DFT results

With r²SCAN, we obtain for Se1 Zr1 (P63/mmc) (in the unit cell of ZrTe) (remark: doubtful) an average Fermi velocity of 3.113 10⁵ m/s. With GGA-PBE, we obtain for Li1 Ni1 (Pm-3m) an average Fermi velocity of 3.767 10⁵ m/s. Calculations on L12 Fe3Ni (Pm-3m) with GGA-PBEsol (remark: doubtful) yield an average Fermi velocity of 2.368 10⁵ m/s, a Hill shear modulus of 97.46 GPa, a polycrystalline Young's modulus (Hill) of 242.5 GPa, an elastic stiffness constant C11 of 224.9 GPa, an elastic stiffness constant C12 of 124.6 GPa and an elastic stiffness constant C44 of 151.7 GPa. Calculations on TiCoCuNi (P4mm) (on the lattice of TiCoCuAl) with GGA-PBEsol (remark: doubtful) yield an average Fermi velocity of 1.991 10⁵ m/s. Calculations on hexagonal close-packed Cd (+2% (0001) biaxial strain, out-of-plane dimension fixed) with GGA-PBE (remark: doubtful) yield an average Fermi velocity of 11.53 10⁵ m/s and an energy difference ΔE with respect to the unstrained lattice of 5.640 meV per atom. With rSCAN, we obtain for Au1 B1 Se2 (P3m1) (-4.5% (0001) biaxial strain, out-of-plane dimension fixed) (remark: doubtful) an average Fermi velocity of 10.63 10⁵ m/s. Calculations on CuNi (P-6m2) with DFT-LDA yield an average Fermi velocity of 3.715 10⁵ m/s. With PBE+D3, we obtain for AgIn (R-3m) an average Fermi velocity of 12.13 10⁵ m/s. With r²SCAN, we obtain for In1 Pd1 Si1 (I4mm) (remark: doubtful) an average Fermi velocity of 9.534 10⁵ m/s. Calculations on L12 Pt3Ga with BLYP yield an average Fermi velocity of 3.199 10⁵ m/s, a Hill shear modulus of 51.52 GPa, a polycrystalline Young's modulus (Hill) of 140.5 GPa, an elastic stiffness constant C11 of 222.4 GPa, an elastic stiffness constant C12 of 145.7 GPa and an elastic stiffness constant C44 of 62.78 GPa. Calculations on InBi (R-3m) with r²SCAN (remark: doubtful) yield an average Fermi velocity of 12.28 10⁵ m/s. Calculations on Fe2 Ni1 Pd1 (P4/mmm) with revTPSS (remark: doubtful) yield an average Fermi velocity of 4.998 10⁵ m/s. With BLYP, we obtain for hexagonal close-packed La (ε_biax = +0.8% in the (0001) plane) (remark: doubtful) an average Fermi velocity of 3.119 10⁵ m/s. With r2SCAN+rVV10, we obtain for Al2 In1 (I4/mmm) (at p = 4 GPa) (remark: doubtful) an average Fermi velocity of 12.31 10⁵ m/s. Calculations on Ni3 Si1 (Pm-3m) with PW91 yield an average Fermi velocity of 1.621 10⁵ m/s, a Hill shear modulus of 101.0 GPa, a polycrystalline Young's modulus (Hill) of 261.1 GPa, an elastic stiffness constant C11 of 308.7 GPa, an elastic stiffness constant C12 of 160.9 GPa and an elastic stiffness constant C44 of 124.5 GPa. Measurements on Ni3 Si1 (Pm-3m) find a Young's modulus of 139.3 GPa. Calculations on Se (Pbam) with r2SCAN+D3(BJ) (remark: doubtful) yield an average Fermi velocity of 12.06 10⁵ m/s. Calculations on L12 AuCu3 (Pm-3m) with r²SCAN (remark: doubtful) yield an average Fermi velocity of 8.821 10⁵ m/s. With r²SCAN, we obtain for half-Heusler ErNiSb (ε_biax = -2.25% in the (001) plane) an average Fermi velocity of 0.188 10⁵ m/s, a spin polarisation of the electronic states near the Fermi level of -98.88 % and a largest atomic spin magnetic moment of 2.892 μ_B. With GGA-PBEsol, we obtain for CsCl-type InSe an average Fermi velocity of 8.019 10⁵ m/s and a ΔE relative to I4/mcm of 197.2 meV per atom. Calculations on Mo1 Nb1 W1 (P3m1) (ε_biax = -1% in the (0001) plane) with GGA-PBEsol yield an average Fermi velocity of 7.760 10⁵ m/s, an energy difference ΔE with respect to the unstrained lattice of 3.981 meV per atom and an average in-plane stress (σ_xx + σ_yy)/2 (tensile > 0) of -3.746 GPa. With rev-vdW-DF2, we obtain for 1T-TiSe2 (ε_biax = -1% in the (0001) plane) an average Fermi velocity of 3.965 10⁵ m/s, an energy difference ΔE with respect to the unstrained lattice of 2.105 meV per atom and an average in-plane stress (σ_xx + σ_yy)/2 (tensile > 0) of -1.335 GPa. Calculations on Heusler FeCo2Ge (Fm-3m) with GGA-PBE yield an average Fermi velocity of 2.737 10⁵ m/s and a largest atomic spin magnetic moment of 2.792 μ_B. With revPBE, we obtain for Cu1 Rh1 (P-6m2) (ε_biax = -2% in the (0001) plane) an average Fermi velocity of 2.791 10⁵ m/s and a largest atomic spin magnetic moment of 0.004 μ_B. With GGA-PBEsol, we obtain for Co1 Fe2 Pd1 (Cmmm) an average Fermi velocity of 3.193 10⁵ m/s and a largest atomic spin magnetic moment of 2.753 μ_B.